First-principles data

Ga<sub>4</sub>AlN<sub>3</sub>P<sub>2</sub> (100) (space group C2), 3.8 Å thick | DFT (PBEsol) (remark: doubtful: the gap is so narrow that the bands may be crossed or inverted) | theoretical band gap: 0.1 eV
Pb<sub>6</sub>HfO<sub>8</sub> (space group Fm-3m) | M06-HF | theoretical band gap: 6.8 eV
LaCo2Ga5 (space group Immm), (100) surface, 9.9 Å film | HSE06 hybrid DFT | theoretical band gap: 0.0 eV
BaNiSb (001) (space group P2<sub>1</sub>3), 10.2 Å thick | r2SCAN meta-GGA | theoretical band gap: 0.0 eV
Rb<sub>2</sub>CaBr<sub>4</sub> (110) (space group C2/m), 8.2 Å thick | HLE17 | theoretical band gap: 5.4 eV
ordered CrSeCl<sub>0.5</sub>I<sub>0.5</sub> (space group Pmm2), two-dimensional crystal, 1 monolayer | HSEsol | theoretical band gap: 0.9 eV
Na<sub>2</sub>LiPSe<sub>4</sub> (100) (space group I-4), 7.1 Å thick | r2SCAN meta-GGA | theoretical band gap: 2.2 eV
Ti<sub>3</sub>MoRh<sub>2</sub> (space group P-3m1) | GAM | theoretical band gap: 0.0 eV
TaO (tantalum monoxide) (space group Pm-3m) | DFT-LDA | theoretical band gap: 0.0 eV
ordered Ga<sub>0.75</sub>Al<sub>0.25</sub>P<sub>0.25</sub>As<sub>0.75</sub> (11-20) (space group P3m1), 4.0 Å thick | HISS+SOC | theoretical band gap: 2.8 eV
Li<sub>2</sub>HgHF<sub>6</sub> (100) (space group C2/m), 8.4 Å thick | HSE03+SOC | theoretical band gap: 0.0 eV
Ir2Co3PtAl2 (space group Pmmm) | PBEsol+DMFT | theoretical band gap: 0.0 eV
VSn<sub>2</sub>Se<sub>6</sub> (space group C2/m), two-dimensional crystal, 2 monolayers | HSE06+D3(BJ) (remark: doubtful: the cells may differ in a second way, such as a distortion that only some of them made, so their differences needn't come from the stated change) | theoretical band gap: 0.3 eV
AgSnBi (10-11) (space group R-3m), 11.5 Å thick | HSE06 hybrid DFT | theoretical band gap: 0.0 eV
CeCoC<sub>2</sub> (010) (space group Cc), 13.0 Å thick | r2SCAN+rVV10 | theoretical band gap: 0.0 eV
CeAl<sub>2</sub>Ge<sub>2</sub> (space group P-3m1) | MS-PBEl | theoretical band gap: 0.0 eV